Ti2ZrTaGe4Si4 in C222
functional: PET-OMAD-S (machine-learned potential)
Voigt–Reuss–Hill shear modulus: 97.87 GPa
Young's modulus E in the Hill approximation: 235.8 GPa
largest normal-mode wavenumber at the simulation cell's Brillouin-zone center: 376.5 1/cm
mixing enthalpy with respect to F222 TiTaGe2Si2 and F222 TiZrGe2Si2: -3.217 meV/atom
Poisson's ratio from the Hill-averaged bulk and shear moduli: 0.205
polycrystalline P-wave velocity: 6.161 km/s

Pb4Te3S in Pm-3m, no. 221
functional: DFT (PBEsol)
remark: doubtful
Voigt–Reuss–Hill shear modulus: 27.56 GPa
Young's modulus E in the Hill approximation: 69.42 GPa
Poisson's ratio from the Hill-averaged bulk and shear moduli: 0.259
polycrystalline P-wave velocity: 3.226 km/s
transverse sound velocity vt of the polycrystalline aggregate: 1.839 km/s
Debye temperature from elastic wave velocities: 192.3 K

ScInN2 in R-3m
functional: MACE-MPA-0 (machine-learned potential)
Voigt–Reuss–Hill shear modulus: 93.86 GPa
Young's modulus E in the Hill approximation: 235.1 GPa
elastic constant C11: 338.1 GPa
elastic constant C12: 111.2 GPa
elastic constant C13: 72.13 GPa
elastic constant C33: 257.2 GPa

AlIn2GaN4 in Pm, no. 6
functional: PET-MAD-S 1.6 (machine-learned potential)
Voigt–Reuss–Hill shear modulus: 78.84 GPa
Young's modulus E in the Hill approximation: 203.7 GPa
mixing enthalpy with respect to Pm In3GaN4 and Pm Al3GaN4: 74.69 meV/atom
Poisson's ratio from the Hill-averaged bulk and shear moduli: 0.292
Vickers hardness predicted by an empirical model: 11.90 GPa
polycrystalline P-wave velocity: 6.667 km/s

PaPt3 in P63/mmc, no. 194
functional: MACE-MPA-0 (machine-learned potential)
Voigt–Reuss–Hill shear modulus: 61.25 GPa
Young's modulus E in the Hill approximation: 167.8 GPa
elastic constant C11: 326.2 GPa
elastic constant C12: 198.7 GPa
elastic constant C13: 153.1 GPa
elastic constant C33: 285.4 GPa

scandium orthoaluminate (ScAlO3) in R32, no. 155
functional: MACE-MPA-0 (machine-learned potential)
Voigt–Reuss–Hill shear modulus: 97.54 GPa
Young's modulus E in the Hill approximation: 249.9 GPa
elastic constant C11: 350.8 GPa
elastic constant C12: 144.8 GPa
elastic constant C13: 108.7 GPa
elastic constant C33: 297.9 GPa
measured: ScAlO3 (perovskite, Pnma): shear modulus = 140 GPa (isotropic aggregate)

TeSe3O12 in P-1
functional: MACE-MPA-0+D3(BJ) (machine-learned potential)
Voigt–Reuss–Hill shear modulus: 74.31 GPa
Young's modulus E in the Hill approximation: 179.7 GPa
largest normal-mode wavenumber at the simulation cell's Brillouin-zone center: 659.8 1/cm
mixing enthalpy with respect to Pnma TeO3 and Pnma SeO3: 7.406 meV/atom
Poisson's ratio from the Hill-averaged bulk and shear moduli: 0.209
polycrystalline P-wave velocity: 6.163 km/s

BaCa2NSb in P4/mmm
functional: SCAN
Voigt–Reuss–Hill shear modulus: 34.58 GPa
Young's modulus E in the Hill approximation: 82.40 GPa
elastic constant C11: 97.39 GPa
elastic constant C12: 34.23 GPa
elastic constant C13: 12.61 GPa

In3AlGa2Se6 in Cm, no. 8
functional: MACE-MPA-0+D3(BJ) (machine-learned potential)
remark: doubtful: it relaxed to a cell whose proportions differ from the given one's by over 8%
Voigt–Reuss–Hill shear modulus: 12.14 GPa
Young's modulus E in the Hill approximation: 30.94 GPa
largest normal-mode wavenumber at the simulation cell's Brillouin-zone center: 311.1 1/cm
mixing enthalpy with respect to Cm InGaSe2 and Cm InAlSe2: -4.252 meV/atom
Poisson's ratio from the Hill-averaged bulk and shear moduli: 0.274

SrPbHfTiO6 in Pmm2
functional: SevenNet-l3i5 (machine-learned potential)
Voigt–Reuss–Hill shear modulus: 51.04 GPa
Young's modulus E in the Hill approximation: 134.3 GPa
largest normal-mode wavenumber at the simulation cell's Brillouin-zone center: 757.3 1/cm

Hf2ZrGeSi2N8 in C2, no. 5
functional: MACE-MPA-0 (machine-learned potential)
Voigt–Reuss–Hill shear modulus: 65.99 GPa
Young's modulus E in the Hill approximation: 173.9 GPa
largest normal-mode wavenumber at the simulation cell's Brillouin-zone center: 815.2 1/cm
Poisson's ratio from the Hill-averaged bulk and shear moduli: 0.318
polycrystalline P-wave velocity: 6.093 km/s
transverse sound velocity vt of the polycrystalline aggregate: 3.150 km/s

Mg2CdO3 in P21/m
functional: r2SCAN meta-GGA
Voigt–Reuss–Hill shear modulus: 89.09 GPa
Young's modulus E in the Hill approximation: 224.5 GPa
Poisson's ratio from the Hill-averaged bulk and shear moduli: 0.260
polycrystalline P-wave velocity: 7.095 km/s
transverse sound velocity vt of the polycrystalline aggregate: 4.041 km/s
Debye temperature from elastic wave velocities: 608.7 K

Mg2SnSiN4 in Pc, no. 7
functional: PET-OMAD-S (machine-learned potential)
Voigt–Reuss–Hill shear modulus: 76.83 GPa
Young's modulus E in the Hill approximation: 195.8 GPa
largest normal-mode wavenumber at the simulation cell's Brillouin-zone center: 813.2 1/cm

Sn3GeTe3Se in R3m, no. 160
functional: PET-OMat-S (machine-learned potential)
Voigt–Reuss–Hill shear modulus: 15.08 GPa
Young's modulus E in the Hill approximation: 38.33 GPa
elastic constant C11: 53.00 GPa
elastic constant C12: 14.46 GPa
elastic constant C13: 22.02 GPa
elastic constant C33: 32.16 GPa

InSc2GaO6 in R3, no. 146
functional: MACE-MPA-0 (machine-learned potential)
Voigt–Reuss–Hill shear modulus: 72.60 GPa
Young's modulus E in the Hill approximation: 190.2 GPa
elastic constant C11: 281.7 GPa
elastic constant C12: 138.4 GPa
elastic constant C13: 104.0 GPa
elastic constant C33: 249.8 GPa

V2RuIrO8 in P2/m, no. 10
functional: PET-OMat-S (machine-learned potential)
remark: doubtful: it relaxed to a cell whose proportions differ from the given one's by over 8%
Voigt–Reuss–Hill shear modulus: 96.71 GPa
Young's modulus E in the Hill approximation: 253.2 GPa
largest normal-mode wavenumber at the simulation cell's Brillouin-zone center: 679.0 1/cm
mixing enthalpy with respect to P2/m Ru3IrO8 and P2/m V3IrO8: 40.78 meV/atom

Mg3Sn2SiN6 in P31m, no. 157
functional: PET-OMat-S+D3(BJ) (machine-learned potential)
Voigt–Reuss–Hill shear modulus: 66.98 GPa
Young's modulus E in the Hill approximation: 171.6 GPa
largest normal-mode wavenumber at the simulation cell's Brillouin-zone center: 952.1 1/cm
mixing enthalpy with respect to P3m1 MgSnN2 and P3m1 MgSiN2: -34.96 meV/atom
Poisson's ratio from the Hill-averaged bulk and shear moduli: 0.281
polycrystalline P-wave velocity: 6.944 km/s

Ta3NbC4 in P4/mmm, no. 123
functional: PET-MAD-S 1.6 (machine-learned potential)
Voigt–Reuss–Hill shear modulus: 135.3 GPa
Young's modulus E in the Hill approximation: 343.1 GPa
elastic constant C11: 417.0 GPa
elastic constant C12: 246.9 GPa
elastic constant C13: 73.30 GPa
elastic constant C33: 593.5 GPa

Pt3ZnNi2 in C2/m, no. 12
functional: MACE-MPA-0 (machine-learned potential)
Voigt–Reuss–Hill shear modulus: 73.63 GPa
Young's modulus E in the Hill approximation: 196.9 GPa
largest normal-mode wavenumber at the simulation cell's Brillouin-zone center: 205.6 1/cm
mixing enthalpy with respect to P4/mmm PtZn and P4/mmm PtNi: 9.233 meV/atom
Poisson's ratio from the Hill-averaged bulk and shear moduli: 0.337
polycrystalline P-wave velocity: 4.403 km/s

cubic perovskite lead metastannate
functional: MACE-MPA-0 (machine-learned potential)
Voigt–Reuss–Hill shear modulus: 76.26 GPa
Young's modulus E in the Hill approximation: 195.3 GPa
elastic constant C11: 258.1 GPa
elastic constant C12: 93.30 GPa
elastic constant C44: 72.41 GPa

Sc8Cu3AgAl4 in Pm-3m, no. 221
functional: SevenNet-l3i5 (machine-learned potential)
Voigt–Reuss–Hill shear modulus: 26.81 GPa
Young's modulus E in the Hill approximation: 72.36 GPa
largest normal-mode wavenumber at the simulation cell's Brillouin-zone center: 267.9 1/cm

SnGe2Si5 in Pm, no. 6
functional: DFT (PBE)
Voigt–Reuss–Hill shear modulus: 51.56 GPa
Young's modulus E in the Hill approximation: 124.9 GPa
mixing enthalpy with respect to Pm Sn3Si5 and Pm Ge3Si5: 15.37 meV/atom

HfSnS2Se2 in Pm, no. 6
functional: rev-vdW-DF2
remark: doubtful
Voigt–Reuss–Hill shear modulus: 16.08 GPa
Young's modulus E in the Hill approximation: 41.38 GPa
Poisson's ratio from the Hill-averaged bulk and shear moduli: 0.287

Sn4S5Te2Se in Cm, no. 8
functional: MACE-MPA-0 (machine-learned potential)
Voigt–Reuss–Hill shear modulus: 18.82 GPa
Young's modulus E in the Hill approximation: 47.21 GPa
largest normal-mode wavenumber at the simulation cell's Brillouin-zone center: 284.1 1/cm
mixing enthalpy with respect to R3m Sn4S5Se3 and R3m Sn4S5Te3: 2.403 meV/atom
Poisson's ratio from the Hill-averaged bulk and shear moduli: 0.254
polycrystalline P-wave velocity: 3.397 km/s

ScNbSi in Fmmm, no. 69
functional: PET-OMAD-S (machine-learned potential)
Voigt–Reuss–Hill shear modulus: 78.87 GPa
Young's modulus E in the Hill approximation: 194.5 GPa
Poisson's ratio from the Hill-averaged bulk and shear moduli: 0.233

HfTiN2 in P-6m2
functional: SevenNet-0 (machine-learned potential)
Voigt–Reuss–Hill shear modulus: 120.1 GPa
Young's modulus E in the Hill approximation: 315.1 GPa
elastic constant C11: 417.1 GPa
elastic constant C12: 197.1 GPa
elastic constant C13: 186.4 GPa
elastic constant C33: 549.7 GPa

AgCuAl in Imm2, no. 44
functional: MACE-MPA-0 (machine-learned potential)
Voigt–Reuss–Hill shear modulus: 22.52 GPa
Young's modulus E in the Hill approximation: 62.78 GPa
elastic constant C11: 99.10 GPa
elastic constant C12: 96.21 GPa
elastic constant C13: 94.18 GPa
elastic constant C33: 128.7 GPa

YScTa2O8 in P2, no. 3
functional: MACE-MPA-0 (machine-learned potential)
Voigt–Reuss–Hill shear modulus: 53.11 GPa
Young's modulus E in the Hill approximation: 141.9 GPa
largest normal-mode wavenumber at the simulation cell's Brillouin-zone center: 791.0 1/cm
mixing enthalpy with respect to P2/c YTaO4 and P2/c ScTaO4: 14.49 meV/atom
Poisson's ratio from the Hill-averaged bulk and shear moduli: 0.336
polycrystalline P-wave velocity: 5.608 km/s

Ga2Al2SbAs3 in Cm
functional: SevenNet-0+D3(BJ) (machine-learned potential)
Voigt–Reuss–Hill shear modulus: 23.67 GPa
Young's modulus E in the Hill approximation: 62.94 GPa
largest normal-mode wavenumber at the simulation cell's Brillouin-zone center: 317.0 1/cm
mixing enthalpy with respect to Cm GaAlSb2 and Cm GaAlAs2: 2.326 meV/atom

Cs7RbPb2Cl12 in R32, no. 155
functional: PET-MAD-S 1.6+D3(BJ) (machine-learned potential)
Voigt–Reuss–Hill shear modulus: 8.88 GPa
Young's modulus E in the Hill approximation: 22.50 GPa
largest normal-mode wavenumber at the simulation cell's Brillouin-zone center: 204.7 1/cm
mixing enthalpy with respect to R-3c Cs4PbCl6 and R-3c Rb4PbCl6: -3.547 meV/atom
Poisson's ratio from the Hill-averaged bulk and shear moduli: 0.266
polycrystalline P-wave velocity: 2.708 km/s

CaPbTi2O6 in Pmm2, no. 25
functional: MACE-MPA-0 (machine-learned potential)
remark: doubtful: it relaxed to a cell whose proportions differ from the given one's by over 8%
Voigt–Reuss–Hill shear modulus: 41.97 GPa
Young's modulus E in the Hill approximation: 106.8 GPa

trirutile-type MgBi2O6
functional: SevenNet-l3i5 (machine-learned potential)
Voigt–Reuss–Hill shear modulus: 51.63 GPa
Young's modulus E in the Hill approximation: 134.4 GPa
elastic constant C11: 136.2 GPa
elastic constant C12: 97.73 GPa
elastic constant C13: 81.51 GPa
elastic constant C33: 241.2 GPa